DFT results

r²SCAN run on TaNb2Mn3 (No. 123), neutral Nb-on-Ta antisite (Nb(Ta)), calculated in a cell of 24 atoms finished: mean outward shift of the defect site's first shell of neighbours = 0.001 Å, largest shift of a host atom = 0.005 Å
r²SCAN run on CoAlSi (F-43m), neutral Si vacancy, 24-atom cell finished: mean outward shift of the defect site's first shell of neighbours = 0.010 Å, largest shift of a host atom = 0.018 Å
r²SCAN run on potassium hexachloromanganate(II) (K4MnCl6) (No. 229), neutral Mn vacancy (V(Mn)), calculated in a cell of 44 atoms finished: mean outward shift of the defect site's first shell of neighbours = 0.546 Å, largest shift of a host atom = 0.546 Å
r²SCAN run on PdAu2Ag5 (No. 55), neutral Au-on-Pd antisite (Au(Pd)), calculated in a cell of 32 atoms finished: mean outward shift of the defect site's first shell of neighbours = 0.020 Å, largest shift of a host atom = 0.027 Å
r²SCAN run on LaCu4P3 (No. 123), neutral P-on-Cu antisite (P(Cu)), calculated in a cell of 32 atoms finished: mean outward shift of the defect site's first shell of neighbours = -0.087 Å, largest shift of a host atom = 0.252 Å
r²SCAN run on YSc3Cu4 (No. 123), neutral Sc vacancy (V(Sc)) (site 2 of 3), calculated in a cell of 32 atoms finished: mean outward shift of the defect site's first shell of neighbours = 0.028 Å, largest shift of a host atom = 0.232 Å
r²SCAN run on CsRbAg2ZrTe4 (P2), neutral Ag-on-Zr antisite, 36-atom cell finished: mean outward shift of the defect site's first shell of neighbours = 0.025 Å, largest shift of a host atom = 0.155 Å
r²SCAN+D3(BJ) run on SnPtSe4 (No. 164), neutral Sn-on-Se antisite (Sn(Se)) (site 1 of 4), calculated in a cell of 48 atoms finished: mean outward shift of the defect site's first shell of neighbours = 0.004 Å, largest shift of a host atom = 0.214 Å